Computed values

At the r²SCAN+D3(BJ) level, a free-standing 2D crystal of GaAlSeS (remark: doubtful) shows an E_vac − E_VBM of 5.73 eV.

According to LAK, a free-standing 2D crystal of chromium sulfide chloride (double layer, interlayer rotation 180°, Cl–Cl eclipsed across the interface) (remark: doubtful) has an E_vac − E_VBM of 7.20 eV.

At the HISS level, a free-standing 2D crystal of VSe₂H (parallel-stacked bilayer, Se on top of V) shows an E_vac − E_VBM of 6.05 eV.

At the rev-vdW-DF2 level, a sheet of Po3Bi2 (two layers, turned 180°, Po over Po) shows an E_vac − E_VBM of 4.84 eV.